{"formula": "Al3AsTe3", "sg": "Cm", "case": "holes", "xc": "r2SCAN + SOC", "remark": "The undoped crystal's own electrons and holes change the coefficient by 10 μV/K or more up to 10¹⁹ per cm³ at 900 K, and the second set's often at heavier doping and lower temperature too. Those values hang on the gap, and on giving electrons and holes the same relaxation time. r2SCAN usually makes a gap too narrow. HSE06 gives these bands a gap of 1.13 eV", "thermopower S with 1e+18 carriers/cm³ at 600 K [μV K⁻¹]": 630, "thermopower S with 1e+19 carriers/cm³ at 600 K [μV K⁻¹]": 436, "thermopower S with 1e+20 carriers/cm³ at 600 K [μV K⁻¹]": 239, "thermopower S with 1e+21 carriers/cm³ at 600 K [μV K⁻¹]": 58}
{"formula": "GdIr3B2", "sg": "P6/mmm", "xc": "PBEsol", "minority-spin electron-phonon coupling constant λ": 0.66, "λtr (minority spin)": 0.73}
{"formula": "Rb2AgVSe4", "sg": "Fddd", "case": "absolute temperature 300 K", "xc": "r2SCAN+rVV10", "κph ∥ a [W/m·K]": 0.64, "lattice thermal conductivity along the b axis [W/m·K]": 0.32, "κL,c [W/m·K]": 0.33}
{"formula": "Ba2CaIn2P4", "sg": "C2/m", "xc": "r2SCAN+rVV10", "rms vibrational amplitude of barium along a single axis at T = 0 K [angstrom]": 0.042, "rms vibrational amplitude of calcium along a single axis at T = 0 K [angstrom]": 0.053, "rms vibrational amplitude of indium along a single axis at T = 0 K [angstrom]": 0.041, "rms vibrational amplitude of phosphorus along a single axis at T = 0 K [angstrom]": 0.054}
{"formula": "BaAl2As2", "sg": "P2_1/c", "xc": "HSE06", "high-frequency dielectric constant ε∞": 9.89, "index of refraction (n)": 3.14, "birefringence Δn": 0.308, "sub-bandgap reflectance": 0.268, "electronic contribution to the polarizability [Å³ per formula unit]": 23.0}
{"formula": "erbium oxyfluoride (ErOF)", "sg": "R-3m", "xc": "r2SCAN", "high-frequency dielectric constant ε∞": 3.23, "vibrational part of the static dielectric constant": 8.97, "index of refraction (n)": 1.80, "birefringence Δn": 0.056, "sub-bandgap reflectance": 0.081, "electronic contribution to the polarizability [Å³ per formula unit]": 3.83}
{"formula": "Al(SO4)F", "sg": "C2/c", "xc": "r2SCAN", "NN S–O separation [angstrom]": 1.47, "NN Al–F separation [angstrom]": 1.80}
{"formula": "LaNi2As2", "sg": "P4/nmm", "xc": "r2SCAN", "phonon energy at which the cumulative resistivity at 77 K reaches 50% of its total [meV]": 5.3}